First-principles data

We ran DFT-r2SCAN on Ti$_6$Sr$_2$O$_{13}$ (#12) and found that its maximum local magnetic moment is 0.26 μB, its magnetisation μ$_{0M}$ is 0.00 T and its min(E$_{non}$-FM) − E$_{FM}$ is -21 meV per magnetic atom. We ran DFT-r2SCAN on the (0001) surface of ZnSc4N3 (P63/mmc) (remark: on the Sc side of (0001)) and found that its ΔE‡_diss from H$_2$(g) (r²SCAN) is 0 eV. When Ca$_2$Ba$_2$As$_2$O (#139) is calculated with DFT-HSE06, the calculated E$_{gap}$ is 1.08 eV. We ran r2SCAN+rVV10 on Rb$_2$SiTe$_5$ (#140) and found that its volumetric mass density is 4.87 g cm⁻³, its decomposition energy ΔE$_d$ (compound minus competing phases) is 16 meV per atom and its cohesive energy (E$_{coh}$) is 2.98 eV per atom. We ran DFT-PBEsol on A15 IrMo$_3$ and found that its average volume per atom is 15.1 A^3/atom. When natrotantite (Ta$_4$Na$_2$O$_{11}$) is calculated with DFT-r2SCAN, the compression modulus is 166 GPa. We ran DFT-r2SCAN on KPtAs (P63/mmc) and found that its volumetric mass density is 6.58 g cm⁻³, its decomposition energy ΔE$_d$ (compound minus competing phases) is 135 meV per atom, its cohesive energy (E$_{coh}$) is 3.65 eV per atom and its density of states at the Fermi level is 0.74 per eV per atom. When AuMgRbS$_2$ (#67) is calculated with DFT-HSE06, the calculated minimum vertical gap between the valence and conduction bands is 3.08 eV and the calculated E$_g$ (with SOC) is 2.88 eV. When a Zn$_3$SeS$_2$(010) slab (#9) is calculated with DFT-r2SCAN, the adsorption energy of intact H$_2$ (r²SCAN) is -0.06 eV. When AlTaB$_4$ (#191) is calculated with DFT-PBEsol, the average volume per atom is 8.8 A^3/atom. We ran r2SCAN+rVV10 on the (130) surface of Bi3GeS6 (Cmc21) (remark: perhaps lowered by a distortion) and found that its surface energy σ is 0.26 J/m². We ran DFT-r2SCAN on NbBi$_{15}$Lu$_{16}$O$_{48}$ (#1) and found that its volumetric mass density is 9.32 g cm⁻³, its decomposition energy ΔE$_d$ (compound minus competing phases) is 93 meV per atom and its cohesive energy (E$_{coh}$) is 5.63 eV per atom. When the (110) surface of ZrGe2O6 (C2/c) is calculated with DFT-r2SCAN, the surface energy σ is 0.86 J/m². We ran DFT-r2SCAN on HfSi (Cmcm) and found that its heat of formation is -0.86 eV per atom. In the lab, HfSi (Pnma) shows a formation enthalpy of -34 kcal/mol (298 K, listed as formation energy). When a Ga$_3$Sr$_3$N$_5$(21$\bar{2}$) slab (#2) is calculated with DFT-r2SCAN, the surface energy σ is 0.96 J/m². When an Al$_2$SrTe$_2$Se$_2$(011) slab (#66) is calculated with r2SCAN+rVV10, the surface energy σ is 0.31 J/m². We ran DFT-r2SCAN on TiMg$_4$N$_4$ (#63) and found that its modulus of rigidity (G) is 62 GPa and its tensile modulus is 162 GPa. When half-Heusler NiTbSb (#216) is calculated with DFT-r2SCAN, the heat of formation is -1.01 eV per atom. When a chalcopyrite SnZnAs$_2$(110) slab is calculated with DFT-r2SCAN, the ionization potential is 5.07 eV. We ran the study of a molecule's splitting in DFT (r2SCAN, on a path from the gas that only a learned potential relaxed) on the (001) surface of YB2C2 (P4/mbm) (remark: on (001)) and found that its ΔE‡_diss from H$_2$(g) (r²SCAN) is 0 eV. When Sm2(CN2)3 (R-3c) is calculated with r2SCAN+rVV10, the average volume per atom is 17.3 A^3/atom. We ran G0W0 with the Bethe-Salpeter equation (from r2SCAN) on M-type TaLuO$_4$ and found that its lowest direct exciton energy (G0W0+BSE) is 5.56 eV and its calculated exciton binding energy included in the optical gap is 0.93 eV. When Hf$_4$PdCa$_{23}$O$_{32}$ (#65) is calculated with DFT-r2SCAN, the maximum local magnetic moment is 1.26 μB, the magnetisation μ$_{0M}$ is 0.00 T and the min(E$_{non}$-FM) − E$_{FM}$ is -5 meV per magnetic atom. We ran DFT-r2SCAN on Sr2HgSe3 (Cc) and found that its r2SCAN high-frequency relative permittivity is 6.74.